r2SCAN run on Pr2Co3Ge5 (Ibam) finished: average Bader charge of Pr = 1.53 e, average Bader charge of Co = -0.35 e, average Bader charge of Ge = -0.40 e
r2SCAN run on VMoCr₂ (F4̄3m) finished: average Bader charge of V = 0.58 e, average Bader charge of Mo = -0.66 e, average Bader charge of Cr = 0.04 e
r2SCAN+rVV10 run on C₁₂H₁₈MoN₆O₃ (R3̄) finished: average Bader charge of Mo = 2.68 e, average Bader charge of C = 0.53 e, average Bader charge of O = -0.99 e, average Bader charge of N = -1.34 e, average Bader charge of H = 0.11 e
r2SCAN run on Pd5Al (P-62m) finished: average Bader charge of Pd = -0.35 e, average Bader charge of Al = 1.76 e
r2SCAN run on MnZr₂Se₄ (C2/m) finished: average Bader charge of Mn = 1.08 e, average Bader charge of Zr = 1.80 e, average Bader charge of Se = -1.17 e
r2SCAN run on V₄MoMn₃ (P4/mmm) finished: average Bader charge of V = 0.60 e, average Bader charge of Mo = -0.73 e, average Bader charge of Mn = -0.56 e
r2SCAN run on Y₂ZnIn₂ (Amm2) finished: average Bader charge of Y = 1.45 e, average Bader charge of Zn = -0.76 e, average Bader charge of In = -1.07 e
r2SCAN+U run on pyroxmangite (manganese metasilicate) finished: average Bader charge of Mn = 1.57 e, average Bader charge of Si = 3.32 e, average Bader charge of O = -1.63 e
r2SCAN run on miassite (Rh₁₇S₁₅) finished: average Bader charge of Rh = 0.36 e, average Bader charge of S = -0.40 e
r2SCAN run on CaPdAu₁₁ (C2/m) finished: average Bader charge of Ca = 1.55 e, average Bader charge of Pd = 0.00 e, average Bader charge of Au = -0.14 e
r2SCAN run on LaPd9Cu3 (C2/m) finished: average Bader charge of La = 1.69 e, average Bader charge of Pd = -0.24 e, average Bader charge of Cu = 0.17 e
r2SCAN run on La₃ZnGa₂ (P3̄m1) finished: average Bader charge of La = 1.19 e, average Bader charge of Zn = -0.91 e, average Bader charge of Ga = -1.33 e
r2SCAN+rVV10 run on Tl₂SbBr₅ (C2) finished: average Bader charge of Tl = 0.71 e, average Bader charge of Sb = 1.41 e, average Bader charge of Br = -0.57 e
r2SCAN run on V2O5 (Cc) finished: average Bader charge of V = 2.33 e, average Bader charge of O = -0.93 e
r2SCAN+rVV10 run on Cs₄HBrCl₂ (P2/m) finished: average Bader charge of Cs = 0.83 e, average Bader charge of H = -0.78 e, average Bader charge of Br = -0.82 e, average Bader charge of Cl = -0.86 e
r2SCAN+rVV10 run on C₁₂H₃₀Cl₂N₂NiO₆ (P1̄) finished: average Bader charge of N = -1.07 e, average Bader charge of H = 0.16 e, average Bader charge of Ni = 1.27 e, average Bader charge of C = 0.39 e, average Bader charge of O = -1.18 e, average Bader charge of Cl = -0.74 e
r2SCAN+rVV10 run on La2Al2I (P63/mmc) finished: average Bader charge of La = 1.29 e, average Bader charge of Al = -0.86 e, average Bader charge of I = -0.87 e
r2SCAN+U+rVV10 run on NiRe2O8 (C2/m) finished: average Bader charge of Ni = 1.51 e, average Bader charge of Re = 2.97 e, average Bader charge of O = -0.93 e
r2SCAN run on TaCuSi2 (P4/nmm) finished: average Bader charge of Ta = 1.03 e, average Bader charge of Cu = -0.20 e, average Bader charge of Si = -0.41 e
r2SCAN run on Sc₄As₃Se (Cmmm) finished: average Bader charge of Sc = 1.67 e, average Bader charge of As = -1.75 e, average Bader charge of Se = -1.43 e
r2SCAN+U run on Rb₃Cd₂MnF₉ (P3̄m1) finished: average Bader charge of Rb = 0.91 e, average Bader charge of Cd = 1.49 e, average Bader charge of Mn = 1.65 e, average Bader charge of F = -0.82 e
r2SCAN run on Hf₅Ge₃B (P6₃/mcm) finished: average Bader charge of Hf = 1.36 e, average Bader charge of Ge = -1.68 e, average Bader charge of B = -1.78 e
r2SCAN run on La₂Ni₇Al₃ (P2/m) finished: average Bader charge of La = 1.39 e, average Bader charge of Ni = -0.94 e, average Bader charge of Al = 1.26 e
r2SCAN run on Rh2Be7 (Cmcm) finished: average Bader charge of Rh = -3.12 e, average Bader charge of Be = 1.46 e
r2SCAN run on Cu₄GeS₄ (P2₁/c) finished: average Bader charge of Cu = 0.51 e, average Bader charge of Ge = 1.31 e, average Bader charge of S = -0.83 e
r2SCAN run on ScMn₆P₄ (P6̄m2) finished: average Bader charge of Sc = 1.61 e, average Bader charge of Mn = 0.58 e, average Bader charge of P = -1.27 e
r2SCAN+rVV10 run on La6GeS5 (C2/m) finished: average Bader charge of La = 1.59 e, average Bader charge of Ge = -1.91 e, average Bader charge of S = -1.53 e
r2SCAN run on Rh₃Zn₃Sb (R3̄m) finished: average Bader charge of Rh = -0.61 e, average Bader charge of Zn = 0.47 e, average Bader charge of Sb = 0.41 e
r2SCAN run on Pd12PtZn3 (P4/mmm) finished: average Bader charge of Pd = -0.13 e, average Bader charge of Pt = -0.23 e, average Bader charge of Zn = 0.58 e
r2SCAN run on Y₂MgC (P6₃/mmc) finished: average Bader charge of Y = 1.54 e, average Bader charge of Mg = -0.73 e, average Bader charge of C = -2.34 e
r2SCAN run on Ti₃Rh₃Ga₂ (R3m) finished: average Bader charge of Ti = 1.19 e, average Bader charge of Rh = -1.21 e, average Bader charge of Ga = 0.02 e
r2SCAN run on Rh6Zn5Sn (Cmmm) finished: average Bader charge of Rh = -0.53 e, average Bader charge of Zn = 0.47 e, average Bader charge of Sn = 0.83 e